First-principles data

Au3SbSe2S2 (C2, #5) | r2SCAN+rVV10 | magnetic moment 0.00 μB/atom
Ag2MgGeSe4 (I-4) | r2SCAN+rVV10 (remark: without LO-TO splitting) | highest optical phonon frequency at Γ 287 1/cm
wolframite-type magnesium tungstate | r²SCAN | formation energy of a surface O vacancy 5.45 eV
chalcopyrite NaPN2 (I-42d, #122) | r2SCAN+rVV10 | calculated E_g 5.28 eV
LiCoN (Pnma), (100) surface | r²SCAN (remark: on (100), nearest to Li and N) | E_a(H2* dissociation, r2SCAN) 0.47 eV | r2SCAN H2(g) dissociative chemisorption barrier 0.37 eV | H2 dissociation TS energy (r2SCAN) 0.37 eV
Zr15GeO32 (P1, #1) | r²SCAN | magnetic moment 0.00 μB/atom
Cu2TiSe3 (C2/m) | HSE06 with spin-orbit coupling | difference between the direct and fundamental band gaps (HSE06+SOC) 0.20 eV | SOC-induced band gap narrowing (HSE06) 0.04 eV
pyrite-type PtP2 (Pa-3), (210) surface | r2SCAN+rVV10 (remark: may be polar) | E_surf 2.27 J m-2
(121) bismuth selenite surface (Pnma, #62) | r²SCAN | E_surf 0.30 J m-2
Ba2MgCl6 (P21/c, #14) | HSE06 | calculated direct band gap 6.99 eV
TaGeSi (P3212, #153) | r²SCAN (remark: 42% if the elements aren't told apart) | largest {hkl} Wulff area fraction 24.8 %
PbNi7C32O32 (P1) | r2SCAN+rVV10 | volume 16.4 Å³/atom
ZnGeTeO6 (P42nm) | r2SCAN+rVV10 | shear modulus 104 GPa | E-modulus 267 GPa
ScSbS3 (Pnma, #62) | a fit to the RPA's screening (on r2SCAN's bands) | screening parameter μ 1.26 Å⁻¹
(001) Ca2CdZn2Se5 surface (I-4m2, #119) | r2SCAN+rVV10 (remark: may be polar) | E_surf 1.73 J m-2
SrIrAl4Si2 (P4/mmm) | r²SCAN | volume 18.5 Å³/atom